According to B3LYP, neutral antisite Ag on the Cu sublattice (Ag$_{\mathrm{Cu}}$) in AgCuAsO$_{4}$ (space group I-4) (28-atom cell) has a largest atomic spin magnetic moment of 0.718 μ_B. At the LDA level, a neutral vacancy on the S sublattice (v$_{\mathrm{S}}$) (next to 1 Mo and 2 Nb) in a sheet of VMoNbS$_{6}$ (27-atom cell) (remark: doubtful) shows a valence band maximum below the vacuum level of 6.17 eV.